Simulation summary

GGA-PBE predicts that Mn5SiP3 in C2/c has a formation energy of -0.24 eV/atom.
As measured, ZrS2 (hexagonal, P-3m1) has a formation enthalpy of -577.4 kJ/mol (298 K). MACE-MPA-0 (machine-learned potential) gives ZrS2 in I41/amd (remark: doubtful: it includes the strain energy of another functional's geometry) a formation energy of -1.41 eV/atom.